Crystal & System & Functional & Remark & (+2/0) charge transition level above the VBM of monolayer MoS$_{2}$ [eV] \\
\hline
O vacancy near the interface of amorphous SiO$_{2}$ on monolayer MoS$_{2}$ & d = 7.5 Å from interface 1 into a-SiO$_{2}$, local coordination 2 × Si & TASK & one site in one model; includes a wider rearrangement of the stack; not converged with the cell's size; the same calculation in HSE06 missed its lab check & 0.04 \\